Crystal; Functional; Conduction band discontinuity ΔEc (positive if higher in In0.4375Al0.3125Ga0.25As) [eV]; Valence band discontinuity ΔEv (positive if higher in In0.5Ga0.5As) [eV]; Calculated Eg(In0.5Ga0.5As) [eV]; Calculated Eg(In0.4375Al0.3125Ga0.25As) [eV]
In0.5Ga0.5As/In0.4375Al0.3125Ga0.25As on InP(001); HSE06 with spin–orbit coupling; 0.299; 0.143; 0.652; 1.09